Calculated properties

wurtzite Al<sub>0.67</sub>Sc<sub>0.33</sub>N(0001) thin-film capacitor with its top and bottom Mo(110) electrodes shorted together, 8 cation planes thick, ordered alloy with zigzag chains of the rarer cation, bcc Mo strained to fit the film, abrupt single-domain model, with Nb in place of the metal of the electrode's first plane at its top interface, at the bottom electrode by r²SCAN+rVV10 (remark: this method missed its lab check; includes any change in the interface's bonding) => change in electron Schottky barrier height on polarization reversal (P away from minus toward the electrode) -0.41 eV, λ<sub>eff</sub> of the electrode/film interface -0.016 Å
H-terminated Si(110) (one H per surface Si atom), etch step (*Si)(*SiH)2SiH + H2O(g) + NH3(g) → (*Si)(*SiH)2Si(OH) + H2(g) + NH3(g) (H2O replacing H, with NH3 as the proton's relay), in-plane cell area of 1.25 nm² by r²SCAN+rVV10 (remark: so low a frequency is only rough) => lower bound for the imaginary wavenumber at the transition state 92 cm⁻¹
Si<sub>2</sub>H<sub>6</sub>* → 2 SiH<sub>3</sub>* reaction on silicon-terminated NbSi<sub>2</sub>(10-12) carrying a 3.9 nm⁻² N(CH<sub>3</sub>)<sub>2</sub> precoverage, A = 1.53 nm² by harmonic transition-state theory on optB88-vdW//rev-vdW-DF2 (remark: the same calculation in rev-vdW-DF2 missed its lab check on clean surfaces' barriers; the layer rearranges into a higher form than its reference, and a lower one may exist; an earlier saddle may be higher) => log10 of the reverse rate constant in s⁻¹ at 300 °C, per site at unit coverages 4.3, log10 of the reactive sticking coefficient at 300 °C, neglecting site blocking by the layer -6.2
HCOO(ads) on (CH<sub>3</sub>)<sub>3</sub>CN-precovered Mo(110) with a (CH<sub>3</sub>)<sub>3</sub>CN areal density of 2.9 × 10^14 cm⁻², A = 1.75 nm² by RPBE//rev-vdW-DF2 (remark: the same calculation in rev-vdW-DF2 missed its lab check on clean surfaces; the clean surface's cell may differ in width) => adsorption energy difference from the bare surface (positive if weaker) 0.57 eV
NbN (P-6m2), Rh migration by the vacancy mechanism, on N's site, paired with a vacancy of N, rich limits set by the pure elements or spontaneous vacancies, ignoring other compounds by r2SCAN (remark: this method missed its lab check; an upper bound; diffusion in real samples may be far faster) => E<sub>a</sub> for diffusion, equilibrium c<sub>v</sub>, Nb-rich 4.63 eV, E<sub>a</sub> for diffusion, equilibrium c<sub>v</sub>, N-rich 7.28 eV
the aqueous cleavage of the Zn-O bond of Zn(OH)(H2O)2-OZn(OH)(H2O)2 (a cluster model of an oxide of In, Ga, Zn or Sn, such as IGZO or ITO) by HF with H3O⁺, 3 further explicit waters, etchant at 1 mol/L, its parts already together, a path on which the metal first binds the new group by ωB97M-V/SMD//B3LYP-D4 (remark: this method missed its lab check; the metal has fewer neighbors than in many solids, so may react far more easily than its film; the metal may hold too few waters; ωB97M-V's barriers on metals are below measured ones; forms with a further bridge, which can be much lower, were left out) => largest free energy barrier at 25 °C measured from the reactants or any preceding minimum 33.8 kJ mol⁻¹, log10 of the Eyring rate constant per bond (s⁻¹) at 25 °C and 1 M preassociated etchant 6.9
Ga<sub>2</sub>O<sub>3</sub> in the amorphous phase, O atom (neighbours Ga at 1.85 Å (which has 5 O), Ga at 1.89 Å (5 O), Ga at 1.97 Å (4 O); 2.64 Å from the defect) at interstitial H (charge -1; as H on metal; nearest metals Ga at 1.6 Å, Ga at 2.5 Å, Ga at 3.0 Å, Ga at 3.2 Å and Ga at 3.3 Å) by HSE06 ΔSCF on r²SCAN geometries (remark: not checked against measurements; a learned potential made the glass; usually not the lowest form at this charge; includes a lasting rearrangement of the glass; without the cell's charged background, about 0.2 eV higher per unit of positive charge) => O 1s binding energy relative to the average for oxygen in the defect-free film -0.59 eV
excess chlorine atom in a-TiSi, single cell, most stable site, neighbours Ti 2.35, 2.39, 2.49, 2.53, 2.67 Å, no ZPE by PBEsol on rescaled r²SCAN geometries (remark: not checked against measurements; a most stable site has a host atom moved to another place, and a lower one may have been missed; a learned potential made the glass) => solution energy per atom at the energetically most favourable site, relative to Cl<sub>2</sub>(g) -0.58 eV
N<sub>2</sub>O* → NO* + N* on acac-precovered Ir(111) (3.1 acac/nm²), 1.61 nm² cell, acac: acetylacetonate by harmonic transition-state theory on optB88-vdW//rev-vdW-DF2 (remark: the same calculation in rev-vdW-DF2 missed its lab check on clean surfaces' barriers; the layer has a lower arrangement that the search missed; the barrier may be far too high, as the path may not begin at the reactant's lowest pose; the search may have missed a lower arrangement of the layer) => log10 of the reactive sticking coefficient at 300 °C, neglecting site blocking by the layer -4.4
surface reaction SiHCl<sub>3</sub>_ad → SiHCl<sub>2</sub>_ad + Cl_ad on Si-precovered, Si-terminated C54-TiSi<sub>2</sub>(111) (8.8 Si_ad nm⁻²), A = 1.36 nm² by harmonic transition-state theory on rev-vdW-DF2 (remark: this method missed its lab check on clean surfaces' barriers) => lg(k<sub>fwd</sub>/s⁻¹) at 200 °C 3.6, lg(k<sub>fwd</sub>/s⁻¹) at 300 °C 5.1, lg(k<sub>fwd</sub>/s⁻¹) at 400 °C 6.2, log10 of the reverse rate constant in s⁻¹ at 300 °C, per site at unit coverages 1.1, log10 of the reactive sticking coefficient at 300 °C -7.8
a-In-Zn-O (cation ratio In:Zn = 2:1), O atom (bonded to 4 In; 2.82 Å from the defect) at an O vacancy with one H 3.1 Å away (charge -1; as H on metal; the missing O was bonded to 3 In; the metals nearest to the vacant site are In at 1.5 Å, In at 2.1 Å, In at 2.4 Å, Zn at 2.4 Å and In at 3.6 Å) by LAK on r²SCAN geometries (remark: such values missed their lab check; a learned potential made the glass; it may ionize in a larger cell; metals trap two of the electrons, and in HSE06 such forms are almost never as stable as charge +1; includes a lasting rearrangement of the glass) => C_Q (e²qQ/h) of ¹⁷O 1.82 MHz
aminated (001) surface of monoclinic HfO<sub>2</sub> with 3.8 bridging NH<sub>2</sub> and 3.8 bridging OH groups per nm², W atom (in F5W; bonded to 5 F, and to N and O of the surface) of reacted WF6 (split into F5H2NW (with NH2 from the slab, on Hf and O) and F (on Hf)), surface coverage 0.95 nm⁻² by r²SCAN ΔSCF on r²SCAN+rVV10 geometries (remark: not checked against measurements; the surface is metastable, as it has a lower form; other products may be lower; less sure, as electrons probably drifted into a level that the hole pulls down; less sure for a transition metal in a compound) => XPS chemical shift of W 4f7/2 vs. W bonded to 6 F in WF<sub>6</sub>(g) -4.53 eV, screening contribution to the W 4f7/2 binding energy shift with respect to W bound to 6 F atoms in gaseous WF<sub>6</sub> -2.09 eV